With LDA on r2SCAN+rVV10 geometries, we obtain for a polar o-phase (Pca21) Hf<sub>0.5</sub>Zr<sub>0.5</sub>O<sub>2</sub> (100) film with 6 layers of metal ions and vacuum on both sides (polar axis c, Hf and Zr in alternate planes, 1×2 cell, bare, doped with 1 Ti for Hf per 51 Å² cell, dopants in the outermost cation layer at the face with the lower vacuum level before doping) (remark: not checked against measurements) a solution energy E<sub>sol</sub> referenced to rutile-phase TiO<sub>2</sub> and monoclinic HfO<sub>2</sub> of -0.813 eV per Ti and a Δ(ΔE<sub>vac</sub>) on doping (higher minus lower vacuum-level face of the undoped film) of -0.76 eV.
With one-shot HSE06 on r2SCAN+rVV10 orbitals and geometries, we obtain for a free-standing (001) slab of monoclinic (P21/c) HfO<sub>2</sub> with 6 cation layers (2×1 cell, bare, doped with 1 Ti for Hf per 53 Å² cell, dopants in the second cation layer) (remark: not checked against measurements) a solution energy E<sub>sol</sub> referenced to rutile-phase TiO<sub>2</sub> and monoclinic HfO<sub>2</sub> of 0.158 eV per Ti.
With r2SCAN+rVV10, we obtain for a free-standing (-111) slab of monoclinic (P21/c) ZrO<sub>2</sub> with 6 cation layers (bare, doped with 1 Ti for Zr per 44 Å² cell, dopants in the outermost cation layer) (remark: not checked against measurements) a solution energy E<sub>sol</sub> referenced to rutile-phase TiO<sub>2</sub> and monoclinic ZrO<sub>2</sub> of 0.226 eV per Ti and a doping-induced change in the vacuum level difference (dopant-side surface minus opposite surface) of 0.20 eV.